Calculated properties

a-InGaO (In:Ga = 1:2), O atom (bonded to 2 In and 1 Ga; 3.44 Å from the defect) at an O vacancy holding one H (charge -1; as H on metal; the missing O was bonded to 3 Ga; nearest metals Ga at 2.0 Å, Ga at 2.0 Å, Ga at 2.6 Å, In at 3.2 Å and Ga at 3.3 Å) by DFT (r2SCAN) (remark: such values missed their lab check; a learned potential made the glass; metals trap two of the electrons, and in HSE06 such forms are almost never as stable as charge +1) -> ¹⁷O C_Q 5.33 MHz, asymmetry parameter of the nuclear quadrupole interaction 0.56
a-GaZnO (Ga:Zn = 1:2), O atom (bonded to 4 Zn; 3.09 Å from the defect) at an O vacancy holding one H (charge -1; as H on metal; the missing O was bonded to 1 Ga and 2 Zn; nearest metals Zn at 1.4 Å, Ga at 1.6 Å, Zn at 2.3 Å, Zn at 3.2 Å and Zn at 3.3 Å) by LAK on r2SCAN geometries (remark: such values missed their lab check; a learned potential made the glass; metals trap two of the electrons, and in HSE06 such forms are almost never as stable as charge +1) -> ¹⁷O C_Q 2.71 MHz
amorphous indium gallium zinc oxide with an atomic ratio of In:Ga:Zn = 2:1:1, O atom (bonded to 2 In and 1 Zn; 3.08 Å from the defect) at an O vacancy (charge +2; the missing O was bonded to 2 Ga and 1 Zn; nearest metals Ga at 1.8 Å, Zn at 1.9 Å, Ga at 2.7 Å, Ga at 2.7 Å and Ga at 3.4 Å) by HSE06 on r2SCAN geometries (remark: such values missed their lab check; a learned potential made the glass) -> ¹⁷O C_Q 4.88 MHz
a-InGaO (In:Ga = 1:5), O atom (bonded to 3 Ga; 2.50 Å from the defect) at interstitial H (charge -1; as H on metal; nearest metals Ga at 1.6 Å, Ga at 2.3 Å, Ga at 2.4 Å, Ga at 2.8 Å and Ga at 3.0 Å) by LAK on r2SCAN geometries (remark: such values missed their lab check; a learned potential made the glass; usually not the lowest form at this charge) -> ¹⁷O C_Q 5.38 MHz